Computed values

Crystal; Case; Functional; Result
gaseous In(CH3CH2O)F2; -; ωB97X-D3(BJ); permanent dipole moment 3.06 D
gaseous Ru(N(CH3)2)(Me-amd)(CO)2; Me-amd: N,N'-dimethylacetamidinate; ωB97X-V; permanent dipole moment 3.07 D
gaseous Co(CH3)(CO)3; -; ωB97X-D3(BJ); permanent dipole moment 0.54 D
gaseous In2(tBu)4(C2H6NO)2 (C2H6NO has SMILES CN(C)[O-]); of the crystal in space group P-1, Z = 2 (primitive cell), hypothetical packing adopted from the Ga analogue; rev-vdW-DF2; "total dipole moment 1.99 D; mean r(In–O) 2.199 Å; mean r(In–C) 2.238 Å; mean r(In–N) 2.369 Å"
gaseous CoH2(SiH3)(PF3)3; -; ωB97X-D3(BJ); permanent dipole moment 0.70 D
gaseous Cu(CH3O)(cod); cod: 1,5-cyclooctadiene; ωB97X-D3(BJ); permanent dipole moment 5.97 D
gaseous Ta(NH2)4Cl; -; ωB97X-D3(BJ); permanent dipole moment 4.33 D
gaseous Cr(C2Me2)(CO)4; name: (2-butyne)tetracarbonylchromium; ωB97M-V without VV10//ωB97X-D3(BJ); total dipole moment 3.47 D
gaseous Hf(CH3)2(NH2)Cp; -; ωB97X-D3(BJ); permanent dipole moment 1.53 D
gaseous La(thd)3(C7H10N2) (C7H10N2 has SMILES CN(C)c1ccncc1); from the crystal with space group P21, 2 formula units per primitive cell, hypothetical packing copied from the Sm analogue; rev-vdW-DF2; "total dipole moment 7.83 D; mean r(La–O) 2.428 Å; mean r(La–N) 2.697 Å"
gaseous Ti(CH3)3Br; -; ωB97X-D3(BJ); permanent dipole moment 2.21 D
gaseous Ti(OH)2Cl2; -; ωB97X-D3(BJ); permanent dipole moment 0.87 D
gaseous IrH(C2H4)(acac)(CH3); acac: acetylacetonate; ωB97X-D3(BJ); permanent dipole moment 2.90 D
gaseous Ta((CH3)3CN)(N(CH3)2)2(CH3); -; ωB97X-D3(BJ); permanent dipole moment 1.93 D
gaseous ScH(NMe2)2; name: bis(dimethylamido)hydridoscandium; ωB97M-V without VV10//ωB97X-D3(BJ); total dipole moment 1.87 D
gaseous ScBrF2; -; ωB97X-D3(BJ); permanent dipole moment 0.61 D
gaseous In(CH3)2F; -; ωB97X-D3(BJ); permanent dipole moment 3.74 D
gaseous La(bipy)(hfac)3; from the crystal with space group P-1, 4 formula units per primitive cell, hypothetical packing copied from the Tb analogue, an ordered model of a disordered crystal; rev-vdW-DF2; "total dipole moment 10.63 D; mean r(La–O) 2.475 Å; mean r(La–N) 2.682 Å"
gaseous PdF(acac); name: (acetylacetonato)fluoropalladium; ωB97M-V without VV10//ωB97X-D3(BJ); total dipole moment 6.29 D
gaseous Sm(C5H4SiMe3)3 (C5H4SiMe3 has SMILES C[Si](C)(C)c1cc[cH-]c1); from the crystal with space group Pbca, 8 formula units per primitive cell; rev-vdW-DF2; "total dipole moment 0.06 D; mean r(Sm–C) 2.743 Å"
gaseous Sn(NH2)2; -; ωB97X-D3(BJ); permanent dipole moment 0.54 D
gaseous Pt(SiHCl2)(acac); acac: acetylacetonate; ωB97X-D3(BJ); permanent dipole moment 2.97 D
gaseous Ga2(C4H11OSi)2(CH2SiMe3)4 (C4H11OSi has SMILES C[Si](C)(C)C[O-], CH2SiMe3 has SMILES C[Si](C)(C)[CH2-]); from the crystal with space group P-1, 2 formula units per primitive cell; rev-vdW-DF2; "total dipole moment 0.29 D; harmonic frequency of the softest vibrational mode 17 cm^-1; mean r(Ga–O) 1.997 Å; mean r(Ga–C) 1.977 Å"
gaseous Mo(C11H19N2)4 (C11H19N2 has SMILES CC(C)(C)c1cc(C(C)(C)C)[n-]n1); from the crystal with space group C2/c, 2 formula units per primitive cell; rev-vdW-DF2; "total dipole moment 0.00 D; mean r(Mo–N) 2.146 Å"
gaseous Ni(tmeda)ClF; tmeda: tetramethylethylenediamine; ωB97X-D3(BJ); permanent dipole moment 7.24 D
gaseous BBr(NH2)2; -; ωB97X-D3(BJ); permanent dipole moment 3.07 D
gaseous Pb(C12H28NP2Te2)2 (C12H28NP2Te2 has SMILES CC(C)P(=[Te])(N=P([Te-])(C(C)C)C(C)C)C(C)C); from the crystal with space group C2/c, 4 formula units per primitive cell; rev-vdW-DF2; "total dipole moment 2.29 D; mean r(Pb–Te) 3.075 Å"
gaseous NaC7H18NSi, the monomer of Na3(C7H18NSi)3 (C7H18NSi has SMILES CC(C)(C)[N-][Si](C)(C)C); derived from the crystal (space group P-1, 2 formula units per primitive cell), ordered approximation to a disordered crystal; rev-vdW-DF2; total dipole moment 6.49 D
gaseous SbH2(OSiMe3); name: dihydrido(trimethylsiloxo)antimony; ωB97M-V without VV10//ωB97X-D3(BJ); total dipole moment 0.92 D
gaseous IrHClI(CO)2; -; ωB97X-D3(BJ); permanent dipole moment 4.59 D
gaseous GeCl3OCH2CH3; -; ωB97X-D3(BJ); permanent dipole moment 1.97 D
gaseous Ti(SiHClF)F3; -; ωB97X-D3(BJ); permanent dipole moment 1.19 D